{"formula": "β-GaO(OH)", "sg": "Pmn21, no. 31", "xc": "r2SCAN, of the electrons alone, at long wavelengths", "optical index n": 1.909, "Δn": 0.014, "measured": "GaO(OH) (orthorhombic, Pnma): refractive index 1.84"}
{"formula": "junction between platinum and the (110) face of GaP", "xc": "GGA-PBEsol", "interfacial separation energy [J/m^2]": 5.37}